First-principles data

r²SCAN with the coupling to phonons run on YMgZn4 (space group P6/mmm) finished: γ (r2SCAN) = 10.56 mJ/(mol K²)
r²SCAN with the coupling to phonons run on Tm4Pd3Ge (space group Pmm2) finished: γ (r2SCAN) = 17.80 mJ/(mol K²)